low-density a-InGaZnO4 model with ρ = 5.53 g·cm⁻³, O atom (bonded to 2 Ga and 1 Zn at 1.83 to 1.93 Å), defect-free, quenched sample 1 by LAK on r²SCAN geometries (remark: such values missed their lab check; a learned potential made the glass) -> oxygen-17 quadrupolar coupling C_Q 5.13 MHz